monoclinic zirconium dioxide, Ga substituting for Zr, charge -1, atom: Zr with 7 O at 2.06 to 2.30 Å, 3.5 Å from the defect / PBEsol ΔSCF on r²SCAN geometries (remark: such values missed their lab check, which had only other elements) / Zr 3d core-level shift (CLS) referenced to the ideal bulk crystal -0.35 eV
all-amorphous ZrO2-on-Al2O3 stack, Zr atom (bonded to 7 O at 2.02 to 2.28 Å; 3.0 Å from the defect's centre; 3.2 Å into the amorphous ZrO2 from the interface) at an O vacancy (charge +2; 1.7 Å into the amorphous ZrO2 from the interface) in a stack / HSE06 ΔSCF (remark: atoms' shifts narrowly missed their lab check; one small model of the interface; includes a wider rearrangement of the stack) / ΔE_B(Zr 3d) relative to the same atom in the defect-free system 0.38 eV
orthorhombic Hf0.5Zr0.5O2(100) on amorphous SiO2, Zr atom (bonded to 6 O at 2.04 to 2.25 Å; 2.3 Å from the defect's centre; 1.0 Å into the orthorhombic Hf0.5Zr0.5O2 from the interface) at an O vacancy (charge -1; spin moment 1 μB; 0.3 Å into the orthorhombic Hf0.5Zr0.5O2 from the interface) in a stack / r²SCAN ΔSCF on HSE06 geometries (remark: atoms' shifts narrowly missed their lab check; one small model of the interface; the alloy is an ordered stand-in; the mean of any spin-split line; includes a move of the unpaired electrons, which photoemission may not show) / core-level Zr 3d binding-energy shift (relative to the mean line inside the orthorhombic Hf0.5Zr0.5O2 without the defect) -1.57 eV
HZO (HfZrO4) [Pc], C substituting for O neighboring C substituting for O, polar orthorhombic phase, Hf and Zr in alternate (001) planes, charge 0, on the O site with 2 Hf at 2.12 to 2.24 Å and 2 Zr at 2.15 to 2.26 Å and the O site with 2 Hf at 2.13 to 2.25 Å and 2 Zr at 2.13 to 2.26 Å, atom: Zr with 5 O at 2.05 to 2.28 Å and 2 C at 2.18 to 2.19 Å, 2.2 Å from the defect / HSE06 ΔSCF on r²SCAN geometries (remark: such values missed their lab check, which had only other elements) / Zr 3d core-level shift (CLS) referenced to the ideal bulk crystal -1.86 eV